Computed values

Compound, Symmetry, Method, Result
Sc5Mg4Al, #123, DFT-r2SCAN, ε_2^inter(3 eV) 7.4; ε_2^inter(5 eV) 8.3
indium(III) sulfide, #12, r²SCAN shifted to the HSE06 gap, calculated blueshift of the absorption onset from the bandgap 0.20 eV; threshold energy for direct absorption of 10 per micrometer 2.86 eV; direct optical absorption coefficient α at λ = 589 nm 1.7 per μm; ideal PCE at 0.5 μm absorber thickness (direct transitions only) 20.2 %
AgAu3Sn, #63, DFT-r2SCAN, N(E_F) 0.27 per eV per atom
Sr2CuAsP, Pmmn, r²SCAN+rVV10, volume per atom 25.0 Å³ per atom
Ti4N, #221, DFT-r2SCAN, compression modulus 164 GPa
Ra2LaIrO6, #225, DFT-r2SCAN, partial DOS of Ra 6d states at E_F per eV and Ra atom 0.060; partial DOS of La 5d states at E_F per eV and La atom 0.13; partial DOS of La 4f states at E_F per eV and La atom 0.043; partial DOS of Ir 5d states at E_F per eV and Ir atom 1.81; partial DOS of O 2p states at E_F per eV and O atom 0.18
ZnSbAsO6, #163, DFT-r2SCAN, E_form -1.45 eV per atom
CaSn2S3, #164, DFT-r2SCAN, n-type DOS effective mass 0.27 mₑ; CB effective density of states at 300 K 3.6e+18 cm^-3; energy difference between the first and second conduction bands 1.11 eV; m_h* 0.24 mₑ; DOS effective mass m*_DOS (holes) 0.22 mₑ; valence-band effective DOS at 300 K 2.6e+18 cm^-3
Ba4Ir3Ag, #6, DFT-r2SCAN, second-order elastic constant C11 52.2 GPa; second-order elastic constant C12 37.4 GPa; second-order elastic constant C13 28.1 GPa; second-order elastic constant C22 108 GPa; second-order elastic constant C23 33.0 GPa; second-order elastic constant C33 65.6 GPa
Ba2H2O, #72, r²SCAN+rVV10, nearest-neighbour bond length d(Ba–O) 2.51 Å; nearest-neighbour bond length d(Ba–H) 2.78 Å
Na2LiCrCl6, #146, r²SCAN+U, hole eff. mass (ab plane) 6.3 mₑ; effective mass of holes in the c direction 7.1 mₑ
Mg5Ni6Sn, #65, DFT-r2SCAN, volume per atom 14.0 Å³ per atom